According to r2SCAN, harmonic, YGeSi in Cmcm (element: Ge) has a root-mean-square displacement of Ge along one axis at 298 K by r2SCAN of 0.097 Å. According to r2SCAN, harmonic, Sc$_2$Ir$_2$GeSi in Pmc2$_1$ (element: Ge) has a root-mean-square displacement of Ge along one axis at 298 K by r2SCAN of 0.067 Å.